Computed values

## CoSi in P2₁/c, no. 14, nonmagnetic calculation
r2SCAN results
formation energy: -0.46 eV per atom
experiment: CoSi (FeSi type, P213): formation enthalpy -24 kcal/mol